Q: What does r²SCAN give for orthorhombic NiFe [Pmma, no. 51]?
A: The unit-cell parameter a is 4.160 Å, the lattice constant b is 2.501 Å, the lattice parameter c is 4.332 Å, the density ρ is 8.439 g/cm^3, the average nearest-neighbor distance is 2.470 Å and the minimum interatomic distance is 2.470 Å.
When NiFe (tetrataenite, P4/mmm) is measured, the density is 8.275 g/cm³ (calculated from cell).